First-principles data

A Zn atom (bonded to 4 O; 3.31 Å from the defect) at an O vacancy (charge 0; the missing O was bonded to 1 Ga and 3 Zn; nearest metals Ga at 1.4 Å, Zn at 1.7 Å, Zn at 1.7 Å, Zn at 2.3 Å and Zn at 3.3 Å) in amorphous phase of In-Ga-Zn-O with 1:1:2 cation stoichiometry was studied in r²SCAN (remark: not checked against measurements; a learned potential made the glass; with the core hole its sign may differ), where its initial-state Zn 1s binding-energy shift (relative to its element's mean in the defect-free film) equals 0.24 eV and its initial-state Zn 1s binding-energy shift (relative to the same atom without the defect) equals 0.10 eV. Within r²SCAN, Ge_{Y} in bixbyite yttrium sesquioxide (on the Y site with 6 O neighbours at a mean 2.28 Å, net spin 1 μB at charge 0 and 0 μB at charge -1) (remark: one charge is never the lowest (negative U); one vibration describes it poorly; the host also self-traps holes; such barriers missed their lab check, and real ones can be far lower) is found to have a classical capture barrier from the configuration-coordinate curves (hole capture at charge -1) of 0.75 eV and a Marcus capture barrier (hole capture at charge -1) of 0.19 eV. Within PBEsol on HSE06 geometries, the H_{i}-Nb_{Zr} associate in monoclinic zirconium(IV) oxide (charge -1, spin 1/2, about C1 symmetry, nucleus: Zr with 7 O at 2.07 to 2.27 Å, 3.53 Å from the atom with the most spin) (remark: not checked against measurements) is found to have a quadrupole coupling eQVzz/h of ⁹¹Zr of -19.2 MHz. an O vacancy in amorphous In-Sn-Zn oxide (In:Sn:Zn = 3:1:2) was studied in HSE06 (remark: a learned potential made the glass; probably too shallow; leaves out levels buried in the valence band; some of its traps are shallow in r2SCAN, and may ionise in a larger cell), where its standard deviation over sites of the filled Kohn-Sham defect level (charge 0) equals 0.41 eV. A Zn atom (neighbours O at 1.95, 1.96 and 1.98 Å; nearest metal Zn at 2.72 Å; 1.78 Å from the defect) with the most spin in its sphere at an O vacancy (charge +1; the missing O was bonded to 4 Zn; nearest metals Zn at 1.8 Å, Zn at 2.1 Å, Zn at 3.1 Å, Zn at 3.2 Å and In at 3.4 Å) in amorphous phase of In-Ga-Zn-O with 1:1:4 cation stoichiometry was studied in LAK on r2SCAN geometries (remark: not checked against measurements; a learned potential made the glass; it may ionize in a larger cell; the isotropic part lacks core polarization; this form is never the stable one in HSE06), where its isotropic ⁶⁷Zn hyperfine coupling equals 275 MHz, its principal ⁶⁷Zn hyperfine value (smallest in size) equals 264 MHz, its principal ⁶⁷Zn hyperfine value (middle in size) equals 268 MHz and its principal ⁶⁷Zn hyperfine value (largest in size) equals 294 MHz. In_Hf point defect close to the interface of amorphous HfO2 on amorphous In3GaZn2O8 (2.1 Å into the amorphous HfO2 from interface 1, at a site bonded to 8 O) was studied in HSE06 (remark: one site in one model; a metastable level; this method missed its lab check), where its vertical level above valence band of amorphous In3GaZn2O8 (charge 0 to -1) equals 2.14 eV, its relaxation energy after the vertical transition (charge 0 to -1) equals 1.44 eV, its vertical level above valence band of amorphous In3GaZn2O8 (charge -1 to 0) equals -0.36 eV, its relaxation energy after the vertical transition (charge -1 to 0) equals 1.06 eV and its mass-weighted displacement ΔQ between the charge states (0/-1) equals 5.3 amu^½ Å. HCHO* → CH2* + O* on Cp-precovered Rh(111) (1.9 Cp/nm²) (1.57 nm² cell) was studied in rev-vdW-DF2 (remark: this method missed its lab check on clean surfaces' barriers), where its activation barrier from the adsorbed reactant equals 1.10 eV and its reverse activation barrier from the separately adsorbed products equals 1.35 eV. Within HSE06+D3(BJ), W on Hf's site near the interface of amorphous HfO2 on monolayer WSe2 (1.8 Å into the amorphous HfO2 from interface 1, at a site bonded to 5 O) (remark: one site in one model; one charge is only metastable; includes a wider rearrangement of the stack; not converged with the cell's size; this method missed its lab check; includes rebonding) is found to have a vertical level above valence band of monolayer WSe2 (charge -1 to 0) of -0.23 eV, a relaxation energy after the vertical transition (charge -1 to 0) of 2.06 eV and a mass-weighted displacement ΔQ between the charge states (0/-1) of 28.7 amu^½ Å. Within HSE06, the Mg_{Al}-Ge_{Al} associate in wurtzite aluminium nitride (charge +1, spin 1/2, about Cs symmetry, nucleus: N with 4 Al at 1.89 to 1.90 Å, 2.9 Å from the atom with the most spin, mean of 2 alike) is found to have an isotropic ¹⁴N hyperfine coupling a of 2.46 MHz, an axial ¹⁴N hyperfine coupling b (A∥ = a + 2b) of 3.31 MHz, a quadrupole coupling eQVzz/h of ¹⁴N of 0.39 MHz, a field-gradient asymmetry η of 0.16, a net spin on the atom (in its Voronoi cell) of 0.059 electrons and a net s spin on the atom (in its PAW sphere) of 0.002 electrons. Ga_{Hf} in ordered Hf0.5Zr0.5O2 (P-1) (an ordered alloy) was studied in HSE06 (remark: the host's gap may be too narrow; not checked against measurements), where its transition level above valence band (+1/-1) equals 1.15 eV and its transition level below conduction band (+1/-1) equals 4.30 eV. Within GGA-PBEsol, the band of the torsion of OH bonded to Hf (one mode per cell) at the reacting site before the step Hf-O-H* + SiH(NMe2)3 → Hf-O-SiH(NMe2)2* + HNMe2 (earlier: HfCl4 binds at O-H and loses Cl as HCl, then H2O replaces the grafted group's Cl with OH, releasing HCl (three times)) on α-cristobalite SiO2(101) surface with 4.9 single silanol groups per nm² (1.6 nm² cell) (remark: not checked against measurements; less sure, as it couples to atoms that were held) is found to have an infrared intensity (per cell, field normal to the surface) of 12 km/mol. Within r²SCAN, elemental ruthenium (Ru) (Fm-3m) (under a constant hydrostatic pressure of 8 GPa, in tension along [100], other stresses relaxed, stress and strain counted from the hydrostatic state) (remark: past the first instability in r2SCAN) is found to have a transverse strain (perpendicular to the load and to [010], at 25% tensile strain) of -5.6 %, a transverse strain (perpendicular to the load and to [010], at 27.5% tensile strain) of -6.0 %, a transverse strain (perpendicular to the load and to [010], at 30% tensile strain) of -6.5 % and a transverse strain (perpendicular to the load and to [010], at 32.5% tensile strain) of -6.9 %. An O atom (bonded to 1 Ga and 3 Zn; 3.34 Å from the defect) at an O vacancy holding two H (charge 0; as two H on metals; the missing O was bonded to 4 Zn; nearest metals Zn at 1.6 Å, Zn at 1.8 Å, Zn at 2.3 Å, Zn at 2.6 Å and Zn at 3.4 Å) in amorphous Ga-Zn oxide (Ga:Zn = 1:2) was studied in r²SCAN (remark: such values missed their lab check; a learned potential made the glass), where its quadrupole coupling C_Q of ¹⁷O equals -2.88 MHz and its field-gradient asymmetry η equals 0.56. Within HSE06, the Cu_{i}-C_{O} associate in alpha-aluminum(III) oxide (charge +1, spin 1, about C1 symmetry, nucleus: O with 4 Al at 1.92 to 2.07 Å and 1 Cu at 2.10 Å, 2.8 Å from the atom with the most spin) is found to have an isotropic ¹⁷O hyperfine coupling a of -20.0 MHz, an axial ¹⁷O hyperfine coupling b (A∥ = a + 2b) of -4.86 MHz, a quadrupole coupling eQVzz/h of ¹⁷O of 1.81 MHz, a field-gradient asymmetry η of 0.26, a net spin on the atom (in its Voronoi cell) of 0.056 electrons and a net s spin on the atom (in its PAW sphere) of 0.005 electrons. the aqueous cleavage of the B-O bond of [BF3-OSiH3]⁻ (a cluster model of borosilicate glass) by acid hydrolysis with H3O⁺ (3 further explicit waters, etchant at 1 mol/L, direct path with no adduct) was studied in PBE0-D3(BJ)/SMD//B3LYP-D4 (remark: this method missed its lab check), where its Gibbs energy barrier at 25 °C (largest rise from the reactants or any minimum reached first) equals 108.8 kJ/mol and its log10 of the Eyring rate per bond in s⁻¹ (25 °C, 1 mol/L of etchant) equals -6.3. A surface Si atom (bonded to 3 Co and 2 Si, and to I and Hf of the adsorbate; level with the adsorbate-free surface's top heavy atom; one of 2 alike) beside reacted HfI4 (split into HfI3 (on Co and Si) and I (on Co and Si)) on clean CoSi2(111) surface with Si–Co–Si trilayer termination (coverage 0.91 per nm²) was studied in RPBE ΔSCF on r2SCAN+rVV10 geometries (remark: its lab check passed, but had no case like this; other products may be lower), where its core-level Si 2p3/2 binding energy (from the Fermi level, calibrated to one measured line) equals 99.34 eV and its core-level Si 2p3/2 binding-energy shift (relative to the substrate's own line) equals -0.16 eV. An added F atom (bonded to 2 Ti at 2.16 to 2.23 Å and 2 Hf at 2.35 to 2.37 Å; 1.4 Å outside the electrode's outer plane that the polarization points away from) at F on O's site (1.4 Å outside the electrode's outer plane that the polarization points away from) in a stack of orthorhombic Hf0.5Zr0.5O2 sandwiched between two TiN(111) electrodes was studied in PBEsol ΔSCF on r2SCAN geometries (remark: atoms' shifts narrowly missed their lab check; one small model of the interface; atoms move off their sites; the stack's own moments are left out; the oxide's binding energies are probably too high), where its core-level F 1s binding energy (from the Fermi level, calibrated to one measured line) equals 686.13 eV. Within rev-vdW-DF2, the band of the bend of SiH bonded to three Si (4 modes per cell) at the reacting site after the step Si-H* + SiMe3(NMe2) → Si-SiMe3* + HNMe2 on H-terminated Si(110) (one H per surface Si atom) (1.3 nm² cell) (remark: not checked against measurements; the product may have lower forms) is found to have an infrared intensity (per cell, field normal to the surface) of 2.4 km/mol. An O atom (bonded to 2 In and 2 Zn; 3.63 Å from the defect) at interstitial H (charge +1; as a hydroxyl; nearest metals Zn at 2.5 Å, Zn at 2.5 Å, Zn at 2.6 Å, In at 2.7 Å and In at 3.2 Å) in amorphous phase of In-Ga-Zn-O with 2:1:3 cation stoichiometry was studied in r²SCAN (remark: not checked against measurements; a learned potential made the glass; includes a lasting rearrangement of the glass; without the cell's charged background, about 0.2 eV higher per unit of positive charge; with the core hole its sign may differ), where its initial-state O 1s binding-energy shift (relative to its element's mean in the defect-free film) equals 0.04 eV and its initial-state O 1s binding-energy shift (relative to the same atom without the defect) equals 0.08 eV. Within HSE06, a Si dangling bond (backed by two Si and one Ge, a model of the Pb1 centre) near the interface of SiO2 on Si0.75Ge0.25(001) strained to the silicon lattice (1.0 Å into the Si0.75Ge0.25 from interface 1, total charge 0, reaction: Si-H + HCl → Si-Cl + H2) (remark: one path at one site in one model; not checked against measurements) is found to have an energy of the initial state relative to the neutral passivated site alone and HCl in the gas of 0.87 eV, an energy of the transition state relative to the neutral passivated site alone and HCl in the gas of 2.05 eV, an energy of the final state relative to the neutral passivated site alone and HCl in the gas of 1.13 eV and a reaction energy from separated reactants to separated products of 0.29 eV. Vacancy-mediated Mo diffusion in tantalum(III) nitride (TaN) (P-62m) (on Ta's site, paired with a vacancy of Ta) was studied in RPBE on r2SCAN geometries (remark: the same calculation in r2SCAN missed its lab check; may not be converged with the cell's size), where its activation energy of diffusion at a fixed vacancy concentration equals 3.82 eV. Within G0W0@r2SCAN + r2SCAN relaxation energies, Nb_{Ca} in alpha-calcium difluoride (remark: less sure for a partly filled d or f shell; an unsure finite-size correction; the host's gap may be too narrow; not converged with the cell's size; not checked against measurements) is found to have a transition level above valence band (+3/+2) of 4.54 eV. Within ωB97X-D3(BJ), gaseous Ge(OH)4 is found to have a dipole moment of 0.02 D. NH2NH adsorbed on Ir(111) precovered with 1.9 (Cp) per nm² (1.61 nm² cell) was studied in r2SCAN+rVV10//rev-vdW-DF2 (remark: the same calculation in rev-vdW-DF2 missed its lab check on clean surfaces; the layer has a lower arrangement that the search missed), where its formation energy (against NH3(g) and H2(g)) equals 0.74 eV. wz-ZnO with Ga and compensating vacancies on 12.5% and 6.25% of the cation lattice sites, respectively (stress-free, one quasi-random Zn39Ga6O48 cell) was studied in r2SCAN+rVV10 (remark: not checked against measurements), where its longitudinal sound speed along c at open circuit equals 5.96 km/s. A surface Ga atom (bonded to 3 N, and to C of the adsorbate; 0.1 Å above the adsorbate-free surface's top heavy atom) beside intact adsorbed Pt(MeCp)Me3 on bare GaN(10-10) (coverage 1.01 per nm²) was studied in r2SCAN+rVV10 (remark: partly dissociated, with a bond stretched by over 18%; at best metastable, as a reacted form is lower), where its shortest bond length Ga-N equals 1.85 Å, its longest bond length Ga-N equals 1.99 Å and its bond length Ga-C (to the adsorbate) equals 2.08 Å. Within r2SCAN ΔSCF on r2SCAN+rVV10 geometries, a C atom (in C4H10O3P; bonded to 2 H, C and P) of reacted BuPO3H2 (split into C4H10O3P (on Mo) and H (on O)) on p(2×1)-O/Mo(110) (0.5 ML, threefold hollow) (coverage 0.55 per nm²) (remark: its lab check passed, but had no case like this; other products may be lower) is found to have a core-level C 1s binding energy (from the Fermi level, calibrated to one measured line) of 285.26 eV. Within HSE06, Ti on Hf's site next to interstitial H in monoclinic HfO2 (P21/c) (net spin 1 μB at charge 0 and 0 μB at charge -1, in a metastable form at charge 0) (remark: one charge is never the lowest (negative U); a lower electronic state was found; one vibration describes it poorly; such values missed their lab check) is found to have a Huang Rhys factor (charge 0, from the geometry of charge -1) of 35, an effective phonon energy (charge 0, along the 0/-1 configuration coordinate) of 94 meV, a Huang Rhys factor (charge -1, from the geometry of charge 0) of 31 and an effective phonon energy (charge -1, along the 0/-1 configuration coordinate) of 76 meV. Ta48Si12C40 with an amorphous structure (melt-quenched) was studied in GGA-PBEsol (remark: some light atoms bonded to each other; a learned potential made the glass), where its typical distance from Si to the nearest Si equals 2.94 Å, its typical distance from Si to the nearest C equals 1.99 Å, its typical distance from Si to the nearest Ta equals 2.56 Å, its typical distance from C to the nearest C equals 2.75 Å, its typical distance from C to the nearest Ta equals 2.13 Å and its typical distance from Ta to the nearest Ta equals 2.88 Å. amorphous Mo2C with one added Mg atom (relaxed from the largest voids, mean over sites) was studied in RPBE on r2SCAN geometries (remark: the same calculation in r2SCAN missed its lab check; a learned potential made the glass; single hops understate the barrier to diffusion), where its barrier of the easiest single hop equals 1.72 eV and its solution energy at the easiest hop's saddle (against bulk Mg) equals 3.59 eV. An O atom (bonded to 3 In and 1 Zn at 1.90 to 2.36 Å) in amorphous phase of In-Ga-Zn-O with 5:1:3 cation stoichiometry (defect-free, quenched sample 6) was studied in LAK on r2SCAN geometries (remark: such values missed their lab check; a learned potential made the glass), where its quadrupole coupling C_Q of ¹⁷O equals -2.32 MHz. SiH2I2* → SiH2I* + I* on Ni/Si-terminated NiSi(111) with 2.6 preadsorbed PF3 per nm² (1.16 nm² cell) was studied in rev-vdW-DF2 (remark: this method missed its lab check on clean surfaces' barriers; it may split as it lands; the layer rearranges into a higher form than its reference, and a lower one may exist), where its activation barrier from the adsorbed reactant equals 0.54 eV.